Calculated properties

EuSiSb2 [No. 156] | GGA-PBEsol | magnetic moment 1.95 μB/atom
Cu2GaVSe4 [No. 82] | GGA-PBE | magnetic moment 0.25 μB/atom
RhPd2Ni [Pmm2], on the lattice of CoPd2Ni | optB88-vdW | magnetic moment 0.28 μB/atom
IrCo [R-3m], -2.4% biaxial strain in the (11-20) plane | GGA-PBE | magnetic moment 0.00 μB/atom
BiVSe4 [No. 8], external pressure of 0.5 GPa | DFT-LDA | magnetic moment 0.00 μB/atom
trichromium silicide [No. 225], +3% (110) biaxial strain | GGA-PBEsol (remark: doubtful) | magnetic moment 0.37 μB/atom
ScTi2FeO6 [No. 146] | GGA-PBEsol | magnetic moment 0.30 μB/atom
FeCo4Ni3 [No. 156], under +5.4% shear between [11-20] and [1-100] | TPSS | magnetic moment 1.39 μB/atom
MnFeP2Se6, sheet, on the lattice of MnFeP2S6 | optB86b-vdW | magnetic moment 0.50 μB/atom
MnZnOS [P3m1], -2.25% uniaxial strain along [0001], other dimensions held | GGA-PBE | magnetic moment 1.25 μB/atom
Co3InFeO6 [Cm] | PBE+U | magnetic moment 0.00 μB/atom
W4MnFeB4 [No. 83] | r2SCAN meta-GGA | magnetic moment 0.45 μB/atom